Compound; Symmetry; Case; Method; Result
Ir9 Sc1 Ti2; P4/mmm; point defect Ag(Ir) (site 1 of 4), 5.56% Ag; TM; electronic density of states near the Fermi level (within about 0.4 eV) 0.809 states/eV per atom
Al1 Mn6 Sn5 Zr1; P-6m2; point defect Pb(Sn) (site 3 of 4), 1 in 15; r²SCAN; "electronic density of states near the Fermi level (within about 0.4 eV) 0.517 states/eV per atom; spin polarisation in the vicinity of the Fermi level -18.22 %; total magnetization of the cell 41.51 Bohr magnetons; max. atomic spin moment ms 2.686 Bohr magnetons"
Sr2MgAu3Al4; P-4m2; neutral Au-on-Al antisite (site 2 of 3), 30-atom cell; GGA-PBEsol; electronic density of states near the Fermi level (within about 0.4 eV) 0.502 states/eV per atom
V5Al4; I4/mmm; Ta substituting for V (next to 6 Al and 6 V), 1 in 15; vdW-DF3-opt1; electronic density of states near the Fermi level (within about 0.4 eV) 0.698 states/eV per atom
WN; Pm-3m; neutral H interstitial, 48-atom cell; GGA-PBEsol; electronic density of states near the Fermi level (within about 0.4 eV) 0.287 states/eV per atom
Fe1 Si1; Pm-3m; point defect Cu(Si), 1 in 16; DFT-LDA; electronic density of states near the Fermi level (within about 0.4 eV) 0.351 states/eV per atom
Co1 Cr1 Rh2; I4/mmm; neutral point defect C(i), 32-atom cell; r²SCAN; "electronic density of states near the Fermi level (within about 0.4 eV) 1.071 states/eV per atom; spin polarisation in the vicinity of the Fermi level 8.96 %; total magnetization of the cell 34.67 Bohr magnetons; max. atomic spin moment ms 2.577 Bohr magnetons"
Ga3 Ir4 Mn1; I4/mmm; -; GGA-PBEsol; "electronic density of states near the Fermi level (within about 0.4 eV) 0.339 states/eV per atom; spin polarisation in the vicinity of the Fermi level 56.98 %; max. atomic spin moment ms 3.562 Bohr magnetons"
Al2 In3 Te6 Y1; C2/m; -; r²SCAN; electronic density of states near the Fermi level (within about 0.4 eV) 0.201 states/eV per atom
TaTi2SnSe8; P3m1; -; rVV10; "electronic density of states near the Fermi level (within about 0.4 eV) 0.422 states/eV per atom; Hill-averaged shear modulus GH 21.61 GPa; Hill-averaged Young's modulus 54.55 GPa; stiffness matrix element C11 109.6 GPa; stiffness matrix element C12 28.54 GPa; stiffness matrix element C13 15.54 GPa"
Co3 Cu5 Ni2; P3m1; -; WC; "electronic density of states near the Fermi level (within about 0.4 eV) 0.750 states/eV per atom; spin polarisation in the vicinity of the Fermi level -52.47 %; max. atomic spin moment ms 1.700 Bohr magnetons"
Ag1 Mg2 Pt9; P4/mmm; point defect Zn(Mg), 1 in 4; HSE; electronic density of states near the Fermi level (within about 0.4 eV) 0.614 states/eV per atom